## RuPtO₄ [Cmmm], ε_biax = -1.2% in the (001) plane
HSE results
mean atomic volume: 10.3 Å³/atom

## Y₂Sc₃In₂N₇ [R3m]
HSE results
theoretical minimum vertical band gap: 2.318 eV